Computed values

diffusion of the Cu self-interstitial along the Σ5 (310)[001] symmetric tilt grain boundary in θ-CuAl2 by PBEsol (remark: not checked against measurements) -> migration energy along [001] 1.13 eV, migration energy along [1-30] 1.76 eV, minimum migration barrier over directions, relative to the bulk value 0.44 eV, migration barrier in the easiest direction minus the bulk's, plus the segregation energy -0.57 eV
hexagonal GeO2, Sn diffusing interstitially, path: the lowest for long-range travel along one line, charge +2 by r2SCAN (remark: not checked against measurements) -> migration energy ΔEm 0.19 eV, migration volume (positive if pressure raises the barrier) -1.0 Å^3, strain derivative of the migration barrier for biaxial strain in the (001) plane (tensile positive) 2 meV/%, minimum strain derivative of the migration barrier over orientations, uniaxial stress along [100] (tensile strain positive) -74 meV/%, (∂Em/∂ε)_max over orientations, uniaxial stress along [100], tension positive 44 meV/%